DFT results

PBEsol on HSE06 geometries gives a pair made of Ti on the Hf site and a H interstitial (Ti_Hf–Hᵢ) in o-hafnia in Pca2₁ (charge -2, spin 1/2, about C1 symmetry, nucleus: O with 2 Hf at 2.02 to 2.12 Å and 1 Ti at 2.12 Å, 2.12 Å from the atom with the most spin) (remark: the electron may be partly the host's own) an isotropic ¹⁷O hyperfine coupling a of 2.97 MHz, an axial ¹⁷O hyperfine coupling b (A∥ = a + 2b) of -2.16 MHz, a quadrupole coupling eQVzz/h of ¹⁷O of 1.59 MHz and a net spin on the atom (in its Voronoi cell) of 0.018 electrons.